HSE06 hybrid DFT predicts that orthorhombic NiK2Se2 (space group Immm) has an a of 3.580 Å, a b of 7.446 Å, a c-axis length of 9.731 Å, a crystal density of 3.775 g/cm³, a mean nearest-neighbor separation of 2.768 Å and an average distance from Ni to its 4 nearest neighbors of 2.370 Å.
DFT (PBEsol) gives monoclinic In4Zn4SrBa3 (space group Pm) a B0 of 34 GPa.
rVV10 gives monoclinic perfluoroethylene (space group P21/c) (at 3 GPa) a min. optical phonon freq. at Γ (imag. as negative) of 77.62 cm⁻¹.
HSE06 hybrid DFT predicts that hexagonal SnCuNb (space group P63/mmc) has a DOS near EF (about ±0.2 eV) of 0.690 states/eV per atom.
HSE06 hybrid DFT predicts that rhombohedral copper gallium ditelluride (space group R-3m) has a DOS near EF (about ±0.2 eV) of 0.461 states/eV per atom and an average band velocity magnitude at EF of 7.269 10⁵ m/s.
DFT (PBEsol) predicts that Ba2CaPbS4 (space group P2/m) has a calculated minimum direct band gap of 2.271 eV.
mBEEF gives tetragonal In5PdZr (space group P4/mmm) (remark: doubtful: it includes the strain energy of another functional's geometry) an E_form of -0.4 eV/atom.
DFT (PBEsol) gives tetragonal CaCsBN2 (space group I-4m2) (remark: doubtful) an average electronic part of the relative permittivity of 3.594 and a n_avg (long-wavelength limit, mean over directions) of 1.896.
DFT (PBEsol) gives orthorhombic AlGa3PAs3 (space group Amm2) a min. optical phonon freq. at Γ (imag. as negative) of 59.29 cm⁻¹.
DFT (PBEsol) gives cubic Zr3HfCN3 (space group Pm-3m) an average volume per atom of 12 Å3/atom.
r2SCAN meta-GGA gives VCu (space group Pm-3m) a crystal density of 7.526 g/cm³, a mean nearest-neighbor separation of 2.541 Å, an a of 2.934 Å and a Cu-site bond length averaged over the 8 nearest neighbours of 2.541 Å.
DFT (PBEsol) predicts that monoclinic Ir10VTa (space group C2/m) (remark: doubtful: it relaxed to a cell whose proportions differ from the given one's by over 8%) has a polycrystalline longitudinal sound velocity of 5.595 km s⁻¹, a transverse acoustic velocity vT in polycrystalline form of 3.263 km s⁻¹ and a Debye temperature ΘD from the average sound velocity of 445.5 K.
SCAN0 predicts that YCdInO4 (space group R3m) has a calculated band gap Eg of 3.4 eV.
PET-MAD-S 1.6 (machine-learned potential) gives rhombohedral YLaSiSe (space group R3m) a min. optical phonon freq. at Γ (imag. as negative) of 95.64 cm⁻¹.
r2SCAN meta-GGA gives tetragonal Li3Te2 (space group P4mm) an average volume per atom of 25 Å3/atom.
DFT-LDA gives CsYHgF6 (space group P312) (-1% uniaxial strain along [0001]) a calculated band gap Eg of 3.4 eV.